anti-NiAs-type NbN, B_{N}, 1 in 18 | HSE12s | DOS within ~0.4 eV of EF 0.212 states/eV per atom
Sr2Rh4NiSb3 in C222, Pt substituting for Rh (site 2 of 3), 1 in 12 | HISS | DOS within ~0.4 eV of EF 0.426 states/eV per atom | spin polarisation in the vicinity of the Fermi level 8.56 % | M_tot per cell 6.194 μ_B | largest single-site spin moment (m_max) 1.004 μ_B
Ge2BiInTe5 in P3m1 | DFT-LDA | DOS within ~0.4 eV of EF 0.307 states/eV per atom
blue gold (AuIn2), Bi_{In}, 1 in 16 | vdW-DF-C09 | DOS within ~0.4 eV of EF 0.339 states/eV per atom
TiTa2Mo6 in P-31m, Ag_{Mo}, 1 in 18 | r2SCAN+rVV10 | DOS within ~0.4 eV of EF 0.710 states/eV per atom
Rb3NiO2 in P41212, neutral Vac_{Rb} (4-fold site), 24-atom cell | DFT (PBEsol) | DOS within ~0.4 eV of EF 0.484 states/eV per atom | spin polarisation in the vicinity of the Fermi level -99.56 % | M_tot per cell 5 μ_B | largest single-site spin moment (m_max) 0.930 μ_B
CuAl2-type FeGe2, Ni_{Fe}, 1 in 8 | r2SCAN+rVV10 | DOS within ~0.4 eV of EF 0.422 states/eV per atom | spin polarisation in the vicinity of the Fermi level -10.47 % | M_tot per cell 9.987 μ_B | largest single-site spin moment (m_max) 2.065 μ_B
Hf2TaMoSi2 in Pmc21, neutral Mo_{Hf} (9-fold site), 24-atom cell | hybrid DFT (HSE06) | DOS within ~0.4 eV of EF 0.284 states/eV per atom
UOs3B2 in P6/mmm, neutral Os-on-U antisite, 36-atom cell | DFT (r2SCAN) | DOS within ~0.4 eV of EF 0.464 states/eV per atom | spin polarisation in the vicinity of the Fermi level 17.43 % | M_tot per cell 4.211 μ_B | largest single-site spin moment (m_max) 1.282 μ_B
HfTi3VN5 in Cm, neutral Va_{Ti} (site 2 of 3), 30-atom cell | DFT (r2SCAN) (remark: doubtful: the cells may be in different spin or electronic states, so their differences needn't come from the stated change) | DOS within ~0.4 eV of EF 0.270 states/eV per atom | M_tot per cell 4.021 μ_B
TaWMoSi6 in I4mm | r2SCAN-L | DOS within ~0.4 eV of EF 0.206 states/eV per atom
MgZrRuRh in P4mm, Cu substituting for Mg, 1 in 8 | DFT (r2SCAN) | DOS within ~0.4 eV of EF 0.482 states/eV per atom
ScMn4P2 in P42/mnm | r2SCAN+rVV10 | DOS within ~0.4 eV of EF 0.816 states/eV per atom
Sc3GeN2 in P63/mmc, neutral Vac_{Sc} (6-fold site), 36-atom cell | r2SCAN+SOC | DOS within ~0.4 eV of EF 0.172 states/eV per atom
La3RhAl3Ge2 in P31m, neutral Al_{La}, 27-atom cell | BEEF-vdW | DOS within ~0.4 eV of EF 0.473 states/eV per atom
Hf2AgS4 in Fd-3m, Au_{Ag}, 12.5% Au | DFT (PBEsol) | DOS within ~0.4 eV of EF 0.350 states/eV per atom